Task: estimate the RPBE result for a single Ag atom adsorbed on Mo(100) (remark: the same calculation in r2SCAN+rVV10 missed its lab check on metal adatoms).
Answer: ΔE_ads from the free atom (negative = exothermic) -2.432 eV

Q: What does RPBE give for a single O adatom on bare CoSi2(111), ending in a Si-Co-Si trilayer (remark: not checked against measurements)?
A: The ΔE_ads from the free atom (negative = exothermic) is -5.054 eV.